Relaxed structures from a DFT study of the gas-phase oxidative addition CoH(PF3)3 + Si2H6 → CoH(SiH3)2(PF3)3

They can include metastable forms and fragments. Learned potentials proposed many of the starting structures.

A free molecule (1 Co, 9 F, 7 H, 3 P and 2 Si atoms, singlet), relaxed in ωB97X-D3(BJ):
22
pbc="F F F"
Co 0.141 0.171 -0.091
F 0.18 -0.273 2.995
P -0.726 0.046 1.769
F -1.439 1.317 2.341
F -1.858 -0.979 2.063
F 3.17 -0.544 -0.425
P 2.156 0.434 0.243
F 2.736 0.403 1.689
F 2.813 1.769 -0.236
F 0.21 3.279 0.251
P -0.416 2.102 -0.562
F -0.122 2.628 -1.995
F -1.907 2.538 -0.443
H 0.511 -0.074 -1.492
Si 0.483 -2.092 0.022
H 1.37 -2.423 1.177
H 1.143 -2.606 -1.201
H -0.769 -2.865 0.235
Si -1.589 -0.584 -1.351
H -1.998 0.436 -2.357
H -2.787 -0.854 -0.514
H -1.302 -1.825 -2.118
